reaction of HF with the F2Si unit of an F-terminated Si2O2 ring
functional: CCSD(T) (PySCF, jul-cc-pV(D+d)Z)
activation energy barrier: 0.442 eV